Calculated properties

monoclinic Cr1 O8 Re2 (space group No. 12) / r²SCAN+U+rVV10 shifted to the HSE06 gap / index of refraction at 589 nm along a principal axis tilted 30° from a 0.52 / refractive index (589 nm, 28° from c) 2.22 / n (E ∥ b, λ = 589 nm) 2.34
ScInO3 (space group Pnma) / r²SCAN shifted to the HSE06 gap / RI at 589 nm (along a) 2.10 / n (E ∥ b, λ = 589 nm) 2.05 / refractive index along the c axis at 589 nm 2.10
monoclinic Mg1 Mo2 O4 (space group No. 8) / r²SCAN+U shifted to the HSE06 gap / refractive index (589 nm, 11° from c) 2.34 / n (E ∥ b, λ = 589 nm) 2.38 / index of refraction at 589 nm along a principal axis tilted 19° from a 2.47
LiTaS3 (space group C2/m) / r²SCAN shifted to the HSE06 gap / refractive index along c* at a wavelength of 589 nm 3.38 / RI at 589 nm (along a) 4.15 / n (E ∥ b, λ = 589 nm) 4.35
rhombohedral Br6 Hf1 Tl2 (space group No. 148) / r²SCAN+rVV10 shifted to the HSE06 gap / refractive index perpendicular to the c axis at 589 nm 2.21 / refractive index along the c axis at 589 nm 2.18
FrGdMo2O8 (space group P2/c) / r²SCAN+U shifted to the HSE06 gap / refractive index (589 nm, 9° from c) 1.99 / n (E ∥ b, λ = 589 nm) 2.02 / principal refractive index at 589 nm (axis close to the bc-plane normal) 2.02
VSbO4 (space group P21/c) / r²SCAN shifted to the HSE06 gap / index of refraction at 589 nm along a principal axis tilted 9° from a 2.19 / n (E ∥ b, λ = 589 nm) 2.26 / refractive index approximately perpendicular to (001) at a wavelength of 589 nm 2.41
trigonal K1 O8 Rb3 Ru2 (space group No. 164) / r²SCAN shifted to the HSE06 gap / refractive index perpendicular to the c axis at 589 nm 1.89 / refractive index along the c axis at 589 nm 1.95
trigonal Fr1 O8 P3 (space group No. 147) / r²SCAN shifted to the HSE06 gap / refractive index perpendicular to the c axis at 589 nm 1.63 / refractive index along the c axis at 589 nm 1.65
CsFeP2S7 (space group C2) / r²SCAN+rVV10 shifted to the HSE06 gap / refractive index approximately perpendicular to (001) at a wavelength of 589 nm 2.29 / n (E ∥ b, λ = 589 nm) 2.59 / index of refraction at 589 nm along a principal axis tilted 7° from a 2.69
rhombohedral F6 Pd1 Tc1 (space group No. 148) / r²SCAN shifted to the HSE06 gap / refractive index perpendicular to the c axis at 589 nm 1.88 / refractive index along the c axis at 589 nm 1.95
orthorhombic C3 Ca3 Se1 (space group No. 65) / r²SCAN shifted to the HSE06 gap / RI at 589 nm (along a) 2.28 / n (E ∥ b, λ = 589 nm) 3.22 / refractive index along the c axis at 589 nm 2.29
Hg3RuO2F6 (space group P-3m1) / r²SCAN+rVV10 shifted to the HSE06 gap / refractive index perpendicular to the c axis at 589 nm 1.90 / refractive index along the c axis at 589 nm 1.74
tetragonal CsN$_{3}$ / r²SCAN shifted to the HSE06 gap / refractive index perpendicular to the c axis at 589 nm 1.86 / refractive index along the c axis at 589 nm 1.51
monoclinic C$_{10}$H$_{10}$Cl$_{2}$O$_{3}$ (space group No. 4) / r²SCAN+rVV10 shifted to the HSE06 gap / index of refraction at 589 nm along a principal axis tilted 33° from a 1.59 / refractive index (589 nm, 13° from c) 1.83 / n (E ∥ b, λ = 589 nm) 1.89
Tl2CoBr4 (space group P21/m) / r²SCAN+U+rVV10 shifted to the HSE06 gap / n (E ∥ b, λ = 589 nm) 2.08 / principal refractive index at 589 nm (axis close to the bc-plane normal) 2.12 / refractive index (589 nm, 4° from c) 2.17
orthorhombic ordered Ba$_{1.5}$Ca$_{0.5}$Ge (space group No. 72) / r²SCAN shifted to the HSE06 gap / RI at 589 nm (along a) 4.46 / n (E ∥ b, λ = 589 nm) 4.43 / refractive index along the c axis at 589 nm 4.04
orthorhombic ordered Ba$_{0.5}$Ca$_{0.5}$Te (space group No. 59) / r²SCAN+rVV10 shifted to the HSE06 gap / RI at 589 nm (along a) 2.59 / n (E ∥ b, λ = 589 nm) 2.58 / refractive index along the c axis at 589 nm 2.62
BaSrZnO3 (space group Cmcm) / r²SCAN shifted to the HSE06 gap / RI at 589 nm (along a) 1.94 / n (E ∥ b, λ = 589 nm) 1.90 / refractive index along the c axis at 589 nm 1.88
KZnP (space group P-6m2) / r²SCAN+rVV10 shifted to the HSE06 gap / refractive index perpendicular to the c axis at 589 nm 3.27 / refractive index along the c axis at 589 nm 2.25
Cs2TbHoS4 (space group P-3m1) / r²SCAN+rVV10 shifted to the HSE06 gap / refractive index perpendicular to the c axis at 589 nm 2.30 / refractive index along the c axis at 589 nm 2.23
rhombohedral Ca1 Ga2 O6 Sn1 (space group No. 148) / r²SCAN shifted to the HSE06 gap / refractive index perpendicular to the c axis at 589 nm 1.84 / refractive index along the c axis at 589 nm 1.78
rhombohedral Na3 O3 Se1 V1 (space group No. 161) / r²SCAN shifted to the HSE06 gap / refractive index perpendicular to the c axis at 589 nm 1.93 / refractive index along the c axis at 589 nm 2.12
monoclinic C$_{9}$H$_{6}$BrClS (space group No. 14) / r²SCAN+rVV10 shifted to the HSE06 gap / refractive index along c* at a wavelength of 589 nm 1.88 / n (E ∥ b, λ = 589 nm) 1.92 / RI at 589 nm (along a) 2.19
tetragonal Co1 Li2 O4 Sr1 (space group No. 121) / r²SCAN+U shifted to the HSE06 gap / refractive index perpendicular to the c axis at 589 nm 2.13 / refractive index along the c axis at 589 nm 2.15
orthorhombic B3 Na3 O9 Pm2 (space group No. 38) / r²SCAN shifted to the HSE06 gap / RI at 589 nm (along a) 1.73 / n (E ∥ b, λ = 589 nm) 1.74 / refractive index along the c axis at 589 nm 1.72
monoclinic Br6 Pb1 Rb2 Sn1 (space group No. 14) / r²SCAN shifted to the HSE06 gap + spin-orbit coupling / RI at 589 nm (along a) 2.35 / n (E ∥ b, λ = 589 nm) 2.41 / refractive index along c* at a wavelength of 589 nm 2.45
rhombohedral As2 Na4 Zn1 (space group No. 166) / r²SCAN+rVV10 shifted to the HSE06 gap / refractive index perpendicular to the c axis at 589 nm 2.58 / refractive index along the c axis at 589 nm 3.50
orthorhombic ordered SnSe$_{0.75}$S$_{0.25}$ (space group No. 31) / r²SCAN+rVV10 shifted to the HSE06 gap / RI at 589 nm (along a) 5.45 / n (E ∥ b, λ = 589 nm) 4.64 / refractive index along the c axis at 589 nm 5.22
NiRhF6 (space group R-3) / r²SCAN+U shifted to the HSE06 gap / refractive index perpendicular to the c axis at 589 nm 2.01 / refractive index along the c axis at 589 nm 2.16
orthorhombic Ba2 Ga1 S5 Y1 (space group No. 36) / r²SCAN+rVV10 shifted to the HSE06 gap / RI at 589 nm (along a) 2.41 / n (E ∥ b, λ = 589 nm) 2.34 / refractive index along the c axis at 589 nm 2.37
orthorhombic As3 La1 Zn3 (space group No. 40) / r²SCAN shifted to the HSE06 gap / RI at 589 nm (along a) 4.76 / n (E ∥ b, λ = 589 nm) 4.34 / refractive index along the c axis at 589 nm 4.55